Computed values

r²SCAN gives Mg2TaN3 (103) [Fddd, #70] a surface energy of 1.27 J/m2.

r²SCAN+U predicts that the (110) face of Ba2Fe3O6(O2) [C2, #5] has a surface energy of 0.75 J/m2.

GGA-PBEsol predicts that the (10-14) surface of Nb4V3Mn11 [P-3m1] has a surface energy of 3.18 J/m2.

r²SCAN predicts that Pd2PtCuHg2 (110) [P4mm, #99] has a surface energy of 1.12 J/m2.

r²SCAN predicts that the (201) surface of Na2Se2O7 [Pnma] has a surface energy of 0.21 J/m2.

r²SCAN predicts that the (111) surface of TaNb7Mn16Sn8 [F-43m] has a surface energy of 1.41 J/m2.

r²SCAN gives Mn2TiSi (100) [P4/mmm, #123] a surface energy of 1.95 J/m2.

r²SCAN gives SnGe (201) [C2/m, #12] a surface energy of 0.87 J/m2.